Computed values

Within r²SCAN+rVV10, TiMn2O6 (P-31m) (remark: not the ground state) is found to have a mean atomic volume of 9.4 A^3/atom.
SrZrO3 (R-3c) was studied in LDA (VWN), where its computed band-gap energy equals 3.61 eV.
GeSi10C (P3m1) (biaxially strained by -2% in the (0001) plane) was studied in AM05, where its computed band-gap energy equals 0.00 eV.
YCoC2 (Amm2) was studied in HSE06 (remark: doubtful: it includes the strain energy of another functional's geometry), where its enthalpy of formation equals -0.30 eV/atom.
ZrPt2O6 (P-31m) was studied in BLYP, where its min. optical phonon freq. at Γ (imag. as negative) equals 151.8 cm-1.
KAuC2 (P4/mmm) was studied in PBEsol, where its mean atomic volume equals 23.1 A^3/atom.
NbO (Pm-3m) (at 7.5 GPa) was studied in WC, where its electronic density of states near the Fermi level (within about 0.2 eV) equals 0.378 states/eV per atom.
Lu2ZrInO (P4/mmm) was studied in MACE-MPA-0 (machine-learned potential), where its elastic stiffness c44 equals 56.30 GPa, its Poisson's ratio (Hill) equals 0.277, its longitudinal wave speed c_L in a polycrystal equals 4.156 km s⁻¹, its polycrystalline transverse sound velocity equals 2.307 km s⁻¹ and its θ_D from elastic constants equals 281.5 K.